formula; space group; system; method; remark; result
TaNb3VN5; Amm2; neutral missing Nb atom (site 3 of 3), supercell size: 50 atoms; r2SCAN; -; density of states within about 0.4 eV of the Fermi level 0.190 states/eV per atom
CrZrCN; R3m; neutral N vacancy, 28-atom cell; HSE06; not the ground state; "density of states within about 0.4 eV of the Fermi level 0.074 states/eV per atom; spin polarisation near the Fermi level -74.24 %; net spin moment of the cell 20 μB; largest spin moment on one atom 2.664 μB"
tetragonal Pt3Al; P4/mbm; Au-on-Pt substitution (site 2 of 3), 1 out of 24; HSE06; -; density of states within about 0.4 eV of the Fermi level 0.384 states/eV per atom
Ta2NbMo3; P4/mmm; -; PBEsol; -; density of states within about 0.4 eV of the Fermi level 0.720 states/eV per atom